| Formula | Space group | Case | Method | Remark | Substitution energy [eV] |
|---|---|---|---|---|---|
| Co2TiO4 | Imma | Ta substituting for Ti, 1 in 4 | HSE06 hybrid DFT | not the ground state; doubtful: it includes the strain energy of another functional's geometry | 1.3 |
| Sr2Pt5Ag5 intermetallic | Pmmm | Au-on-Pt substitution (next to 5 Ag and 3 Pt), 1/10 substitution | DFT (PBEsol) | - | 0.0 |
| LaFeCN | P4/nmm | Ga-on-Fe substitution, 1/8 substitution | r2SCAN meta-GGA | doubtful: the cells may be in different spin or electronic states, so their differences needn't come from the stated change | -0.5 |
| zinc-blende gallium antimonide | - | Pt-on-Ga substitution, 1/16 substitution | HSE06 hybrid DFT | doubtful | 1.1 |
| niobium sulfide (Nb3S4) | P63/m | N-on-S substitution (6-fold site), 1/16 substitution | HSE06 hybrid DFT | - | 1.8 |
| Sr3CoPtO6 | R-3c | Ga substituting for Pt, 1 in 4 | DFT (PBEsol) | doubtful: the run may have ended in a false, metastable or unconverged electronic or spin state | -3.3 |
| Mg4Co intermetallic | I4/m | Cd-on-Mg substitution, 1/20 substitution | r2SCAN meta-GGA | - | -0.1 |
| Mo2S3Te | P-3m1 | Se-on-Te substitution, 1/6 substitution | rev-vdW-DF2 | - | -1.0 |
| hafnium silicide (Hf3Si2) | P4/mbm | Sb-on-Si substitution, 1/12 substitution | AM05 | doubtful: it includes the strain energy of another functional's geometry | 1.4 |
| Cs4HCl2Br | P2/m | Ba-on-Cs substitution (next to 2 Br, 3 Cl and 1 H), 1/16 substitution | vdW-DF | doubtful: it includes the strain energy of another functional's geometry | 1.2 |
| platinum tin silicide (Pt2SnSi2) | P63/mmc | Al-on-Sn substitution, 1/8 substitution | MACE-MPA-0 (machine-learned potential) | - | -0.5 |
| Cu4Zn5 intermetallic | I4/mmm | Hg-on-Zn substitution (next to 6 Cu and 6 Zn), 1/15 substitution | DFT (PBEsol) | - | 0.7 |
| BaPd5 intermetallic | P6/mmm | Ag-on-Pd substitution (6-fold site), 1/30 substitution | HSE06 hybrid DFT | - | 0.0 |
| InGa7Se4S4 | Pm | As-on-Se substitution (site 3 of 4), 1/8 substitution | rVV10 | - | 1.3 |
| Ga7AlP2Sb6 | Cm | Sn-on-Ga substitution (site 4 of 7), 1/21 substitution | PET-OMat-S+D3(BJ) (machine-learned potential) | - | 0.5 |
| Au5Ag4 intermetallic | I4/mmm | Ga-on-Au substitution (next to 4 Ag and 8 Au), 1/15 substitution | r2SCAN+D3(BJ) | doubtful | 0.1 |
| La2CrAl3 intermetallic | P63/mmc | Mo-on-Cr substitution, 1/6 substitution | SevenNet-l3i5 (machine-learned potential) | - | -0.2 |
| lanthanum bismuth telluride (LaBiTe) | P4/nmm | P-on-Te substitution, 1/8 substitution | PET-OMAD-S (machine-learned potential) | - | 0.9 |
| Sn3Ge5 | Fmm2 | Sb substituting for Ge (site 2 of 3), 1 in 20 | PET-OMat-S (machine-learned potential) | - | 0.2 |
| AuAg2SiSe4 | I-42m | Sb-on-Si substitution, 1/4 substitution | r2SCAN+SOC | doubtful: it includes the strain energy of another functional's geometry | 1.0 |
| C11b Cr2Al | I4/mmm | Cd-on-Al substitution, 1/9 substitution | DFT (PBEsol) | - | 1.9 |
| sodium hexafluorobismuthate | R-3 | Ba-on-Na substitution, 1/4 substitution | r2SCAN meta-GGA | doubtful | -3.7 |
| In2Al6AsSb7 | P3m1 | Pb substituting for In (next to 3 As and 1 Sb), 1 in 6 | r2SCAN+rVV10 | - | 1.2 |
| AlSi2O6 | C222 | Ga-on-Al substitution, 1/4 substitution | DFT (PBEsol) | - | 3.2 |